We ran B2GP-PLYP-D3(BJ)//ωB97X-D3(BJ) on dissociative electron ionisation of isolated Mo(C2H4)(CO)4 (products: Mo(CO)4, C2H4⁺, 2 e⁻) (remark: not checked against measurements) and found that its thermochemical threshold at 0 K is 11.67 eV.

We ran r²SCAN+rVV10 on an La_Hf–V_O pair at the 180° domain wall lying in the (100) plane of the polar o-phase (Pca2₁) of HfO2 (with the tetragonal pattern reversed and the polar layers in register, charge +1, defect at (0, 0, 0) and (0.25, -0.25, -0.25) of the non-polar parent's cell, 3-fold O site, one defect per 51 Å² of wall, wall moving with oxygen crossing the cation plane) (remark: not checked against measurements) and found that its pristine-wall migration barrier for the same area of wall is 0.097 eV.